{"compound": "SnMoS4", "system": "two-dimensional structure", "method": "rSCAN", "electron work function [eV]": 6.22}
{"compound": "hexagonal NiSe", "space_group": "P63/mmc", "system": "+2% biaxial strain in the (11-20) plane, other dimensions held", "method": "PET-MAD-S 1.6 (machine-learned potential)", "E_strained − E_unstrained [meV/atom]": 8.554, "mean in-plane stress σ_∥ (positive = tensile) [GPa]": 4.266}